- Cu substituting for one Si atom at a depth of 2.1 Å in Sc-terminated ScSi(010), axes c < a < b: rev-vdW-DF2 (remark: run without spin, though it may be magnetic) height of the copper atom over the uppermost atoms of the pristine surface -1.95 Å, off-center displacement of Cu 0.13 Å, closest copper–silicon contact distance 2.40 Å, closest copper–scandium contact distance 2.77 Å, Bader effective charge of Cu -1.34 e, maximum host-atom displacement Δr$_{max}$ 0.07 Å
- Cu in place of one Ni atom 1.7 Å below the Ni/Si-terminated NiSi(111) surface, axes b < a < c: rev-vdW-DF2 height of the copper atom over the uppermost atoms of the pristine surface -1.68 Å, off-center displacement of Cu 0.05 Å, closest copper–silicon contact distance 2.31 Å, closest copper–nickel contact distance 2.64 Å, Bader effective charge of Cu -0.26 e, maximum host-atom displacement Δr$_{max}$ 0.15 Å
- Cu in place of one Ru atom in the top plane of the stepped Ru(10-15) surface: rev-vdW-DF2 height of the copper atom over the uppermost atoms of the pristine surface 0.06 Å, off-center displacement of Cu 0.06 Å, closest copper–ruthenium contact distance 2.58 Å, Bader effective charge of Cu 0.00 e, maximum host-atom displacement Δr$_{max}$ 0.05 Å
- Cu in place of one Mo atom 0.7 Å below the Mo(111) surface: rev-vdW-DF2 height of the copper atom over the uppermost atoms of the pristine surface -0.86 Å, off-center displacement of Cu 0.13 Å, closest copper–molybdenum contact distance 2.60 Å, Bader effective charge of Cu -0.48 e, maximum host-atom displacement Δr$_{max}$ 0.10 Å
- Cu in place of one Co atom 0.9 Å below the Co/Si-terminated CoSi(100) surface: rev-vdW-DF2 height of the copper atom over the uppermost atoms of the pristine surface -0.65 Å, off-center displacement of Cu 0.22 Å, closest copper–silicon contact distance 2.38 Å, closest copper–cobalt contact distance 2.64 Å, Bader effective charge of Cu -0.08 e, maximum host-atom displacement Δr$_{max}$ 0.24 Å
- Al/Ni-terminated NiAl(110) with one Ni atom 2.1 Å below the surface replaced by Cu: rev-vdW-DF2 height of the copper atom over the uppermost atoms of the pristine surface -2.10 Å, off-center displacement of Cu 0.05 Å, closest copper–aluminum contact distance 2.52 Å, closest copper–nickel contact distance 2.78 Å, Bader effective charge of Cu -1.13 e, maximum host-atom displacement Δr$_{max}$ 0.08 Å
- Cu_Al in the surface plane of γ-TiAl(110) (Al termination), indexed on the four-atom unit cell: rev-vdW-DF2 height of the copper atom over the uppermost atoms of the pristine surface -0.17 Å, off-center displacement of Cu 0.17 Å, closest copper–aluminum contact distance 2.58 Å, closest copper–titanium contact distance 2.73 Å, Bader effective charge of Cu -0.86 e, maximum host-atom displacement Δr$_{max}$ 0.05 Å
- substitutional Cu at the Co site 3.8 Å below the Co/Si-terminated CoSi$_{2}$(110) surface: rev-vdW-DF2 height of the copper atom over the uppermost atoms of the pristine surface -3.74 Å, off-center displacement of Cu 0.06 Å, closest copper–silicon contact distance 2.40 Å, Bader effective charge of Cu -0.70 e, maximum host-atom displacement Δr$_{max}$ 0.14 Å
- Cu in place of one Si atom in the top plane of the Ru/Si-terminated CsCl-type RuSi(110) surface: rev-vdW-DF2 height of the copper atom over the uppermost atoms of the pristine surface 0.18 Å, off-center displacement of Cu 0.18 Å, closest copper–ruthenium contact distance 2.64 Å, closest copper–silicon contact distance 2.75 Å, Bader effective charge of Cu 0.09 e, maximum host-atom displacement Δr$_{max}$ 0.18 Å